* polar orthorhombic (Pca21) ZrO₂ with Ti on 6.25% of the cation sites, (111) layer strained biaxially by +1%, random alloy modelled by a single Zr₃₀Ti₂O₆₄ SQS, no domain walls, long axis as 1 and polarization direction as 3, fluorite taken as the nonpolar reference: r2SCAN meta-GGA (remark: not checked against measurements) effective d33 of a film clamped by its substrate, along the film normal -2.14 pm/V
* Pca2₁ Hf₀.₅Zr₀.₅O₂ with 6.25% Sc on cation sites, compensated by vacancies on 1.56% of O sites, (111) layer strained biaxially by -3%, random alloy modelled by a single Hf₁₅Zr₁₅Sc₂O₆₃ SQS, no domain walls, long axis as 1 and polarization direction as 3, fluorite taken as the nonpolar reference: r2SCAN+rVV10 (remark: not checked against measurements) effective d33 of a film clamped by its substrate, along the film normal -3.63 pm/V
* wurtzite Al0.67Sc0.33N with La on 8.33% of the cation sites, (0001) film at -1% biaxial strain, one quasi-random Al28Sc16La4N48 cell, single domain: r2SCAN meta-GGA (remark: the same calculation in r2SCAN+rVV10 missed its lab check) effective d33 of a film clamped by its substrate, along the film normal 9.17 pm/V
* wurtzite GaN with Mg on 16.7% of the cation sites and Ti on 16.7% of the cation sites, (0001) film at -2% biaxial strain, one quasi-random Ga32Mg8Ti8N48 cell, single domain: r2SCAN meta-GGA (remark: the same calculation in r2SCAN+rVV10 missed its lab check) effective d33 of a film clamped by its substrate, along the film normal 1.99 pm/V
* o-HfO₂ (Pca2₁, polar), single-domain (011) epitaxial film at -2% in-plane biaxial strain, 1 ∥ long axis, 3 ∥ polarization defined relative to the fluorite phase: DFT (PBEsol) (remark: not checked against measurements) effective d33 of a film clamped by its substrate, along the film normal -0.43 pm/V
* Pca2₁ Hf₀.₅Zr₀.₅O₂ with 6.25% Gd on cation sites, compensated by vacancies on 1.56% of O sites, (001) layer strained biaxially by +1%, random alloy modelled by a single Hf₁₅Zr₁₅Gd₂O₆₃ SQS, no domain walls, long axis as 1 and polarization direction as 3, fluorite taken as the nonpolar reference: r2SCAN+rVV10 (remark: not checked against measurements) effective d33 of a film clamped by its substrate, along the film normal -5.03 pm/V
* Pca2₁ HfO₂ with 6.25% Sc on cation sites, compensated by vacancies on 1.56% of O sites, (001) layer strained biaxially by -3%, random alloy modelled by a single Hf₃₀Sc₂O₆₃ SQS, no domain walls, long axis as 1 and polarization direction as 3, fluorite taken as the nonpolar reference: DFT (PBEsol) (remark: not checked against measurements) effective d33 of a film clamped by its substrate, along the film normal -0.71 pm/V
* wurtzite AlN alloyed with Mg and Ta at 16.7% and 8.33% of the cation sites, respectively, film orientation (0001), +2% biaxial strain, single quasi-random Al₃₆Mg₈Ta₄N₄₈ supercell, mono-domain: DFT (PBEsol) (remark: the same calculation in r2SCAN+rVV10 missed its lab check) effective d33 of a film clamped by its substrate, along the film normal 12.50 pm/V
* wurtzite AlN alloyed with Zn and Zr at 16.7% and 16.7% of the cation sites, respectively, film orientation (0001), +1% biaxial strain, single quasi-random Al₃₂Zn₈Zr₈N₄₈ supercell, mono-domain: r2SCAN meta-GGA (remark: the same calculation in r2SCAN+rVV10 missed its lab check) effective d33 of a film clamped by its substrate, along the film normal 9.39 pm/V
* Pca2₁ Hf₀.₅Zr₀.₅O₂ with 3.12% Ca on cation sites, compensated by vacancies on 1.56% of O sites, (111) layer strained biaxially by -3%, random alloy modelled by a single Zr₁₆Hf₁₅CaO₆₃ SQS, no domain walls, long axis as 1 and polarization direction as 3, fluorite taken as the nonpolar reference: r2SCAN+rVV10 (remark: not checked against measurements) effective d33 of a film clamped by its substrate, along the film normal -5.48 pm/V
* polar orthorhombic (Pca21) Hf0.5Zr0.5O2, (111) film at -3% biaxial strain, one quasi-random Hf16Zr16O64 cell, single domain, axis 1 the long one and 3 along the polarization as counted from fluorite: r2SCAN+rVV10 (remark: not checked against measurements) effective d33 of a film clamped by its substrate, along the film normal -3.88 pm/V
* yttrium-doped wurtzite Al₀.₆₇Sc₀.₃₃N (16.7% of cation sites), film orientation (0001), +3% biaxial strain, single quasi-random Al₂₄Sc₁₆Y₈N₄₈ supercell, mono-domain: r2SCAN+rVV10 (remark: this method missed its lab check) effective d33 of a film clamped by its substrate, along the film normal 29.28 pm/V
* Pca2₁ Hf₀.₅Zr₀.₅O₂ with 6.25% Ca on cation sites, compensated by vacancies on 3.12% of O sites, (111) layer strained biaxially by +2%, random alloy modelled by a single Hf₁₅Zr₁₅Ca₂O₆₂ SQS, no domain walls, long axis as 1 and polarization direction as 3, fluorite taken as the nonpolar reference: r2SCAN meta-GGA (remark: not checked against measurements) effective d33 of a film clamped by its substrate, along the film normal 3.09 pm/V
* polar orthorhombic (Pca21) HfO₂ with Ti on 6.25% of the cation sites, (001) layer strained biaxially by -3%, random alloy modelled by a single Hf₃₀Ti₂O₆₄ SQS, no domain walls, long axis as 1 and polarization direction as 3, fluorite taken as the nonpolar reference: DFT-LDA (remark: not checked against measurements) effective d33 of a film clamped by its substrate, along the film normal -1.12 pm/V
* Pca2₁ Hf₀.₅Zr₀.₅O₂ with 12.5% Gd on cation sites, compensated by vacancies on 3.12% of O sites, (001) layer strained biaxially by -2%, random alloy modelled by a single Hf₁₄Zr₁₄Gd₄O₆₂ SQS, no domain walls, long axis as 1 and polarization direction as 3, fluorite taken as the nonpolar reference: r2SCAN meta-GGA (remark: not checked against measurements) effective d33 of a film clamped by its substrate, along the film normal -0.58 pm/V
* Pca2₁ ZrO₂ with 3.12% Mg on cation sites, compensated by vacancies on 1.56% of O sites, (111) layer strained biaxially by +3%, random alloy modelled by a single Zr₃₁MgO₆₃ SQS, no domain walls, long axis as 1 and polarization direction as 3, fluorite taken as the nonpolar reference: r2SCAN+rVV10 (remark: not checked against measurements; the polar phase is strongly distorted) effective d33 of a film clamped by its substrate, along the film normal 18.24 pm/V